First-principles data

| compound | system | functional | remark | forward barrier Ea,fwd, referenced to the adsorbed reactant [eV] |
|---|---|---|---|---|
| splitting of CH3C(C)CCH* into co-products CH3CC* and CHC* on the (0001) face of ruthenium | - | optB88-vdW//rev-vdW-DF2 | the same calculation in rev-vdW-DF2 missed its lab check | 1.32 |
| surface reaction MoCl5_ads → MoCl4_ads + Cl_ads on Mo(110) with 10.7 × 10¹⁴ cm⁻² of preadsorbed NH | 1.12 nm² cell | r²SCAN+rVV10//rev-vdW-DF2 | the same calculation in rev-vdW-DF2 missed its lab check on clean surfaces' barriers; the layer rearranges into a higher form than its reference, and a lower one may exist; an adsorbed state may be short-lived; the barrier may be too high, as the path starts above the reactants' lowest state | 1.47 |